Calculated properties

- Co₄Mn(110) surface (space group I4/m), 7.7 Å thick film: HSE12 WF 4.25 eV
- Zn₃Y(001) surface (space group Pnma), 5.0 Å thick film: BEEF-vdW WF 3.40 eV
- Sc₂GeSe(101̄0) surface (space group R3̄m), 4.4 Å thick film: DFT-LDA WF 3.87 eV
- HfCuSiAs (space group P4/nmm), (100) surface, 7.2 Å film: HSE WF 4.61 eV
- Nb₂TaHfS₈, 2D sheet: r2SCAN+SOC WF 5.63 eV
- AuYMg₂(100) surface (space group Cmcm), 10.9 Å thick film: r²SCAN WF 3.55 eV
- Zn₃HfMg₂(110) surface (space group P4/mmm), 8.9 Å thick film: GGA-PBEsol WF 3.89 eV
- ScAsTe(010) surface (space group Pnma), 9.7 Å thick film: DFT-LDA WF 4.75 eV